Compound & Symmetry & Case & Method & Remark & Result \\
\hline
Ba$_2$SiAl & R3m & - & PBEsol & - & volume 35.9 Å³/atom \\
strontium indium oxide & P2$_1$/m & - & AM05 & - & formation energy -2.06 eV/atom \\
TiVTa$_6$ & P4/mmm & - & PBEsol & - & volume 17.0 Å³/atom \\
TiNbCoSi$_2$ & I$\bar{4}$m2 & under 5 GPa pressure & LDA & - & density of states within about 0.2 eV of the Fermi level 1.070 states/eV per atom; spin polarisation near the Fermi level 7.41 %; largest spin moment on one atom 0.825 μB \\
NbTiMn$_4$ & F$\bar{4}$3m & constrained to the HfTiMn$_4$ lattice & r2SCAN & doubtful & density of states within about 0.2 eV of the Fermi level 0.498 states/eV per atom; spin polarisation near the Fermi level 51.37 %; largest spin moment on one atom 2.019 μB \\
MgNi2Al & P4/mmm & on the lattice of MgPt2Al & HSE06 & - & density of states within about 0.2 eV of the Fermi level 0.425 states/eV per atom; mean Fermi velocity 5.534 10⁵ m/s \\
La$_2$Pd$_2$GeAs & P$\bar{6}$m2 & under 1 GPa pressure & PET-OMAD-S (machine-learned potential) & - & lowest optical phonon at the zone centre (negative if imaginary) -46.54 cm⁻¹ \\
MgZnS2 & P3m1 & +1% uniaxial strain along [1-100] & PET-MAD-S 1.6 (machine-learned potential) & - & energy relative to the unstrained cell 0.415 meV/atom; uniaxial stress, positive in tension 0.675 GPa \\
BaGa & R$\bar{3}$m & uniaxial ε_[11$\bar{2}$0] = +3%, ε$_⊥$ = 0 & PET-OMat-S (machine-learned potential) & - & lowest optical phonon at the zone centre (negative if imaginary) 21.61 cm⁻¹ \\
La$_6$N$_4$TeS & C2/m & - & r2SCAN & - & volume 21.9 Å³/atom \\
Zr$_6$Ta$_3$Ir$_2$Rh & Cmmm & (100) in-plane biaxial strain of +2.25% & HSE06 & - & volume 19.4 Å³/atom \\
ScAgGa & Imm2 & - & PBEsol & - & formation energy -0.50 eV/atom \\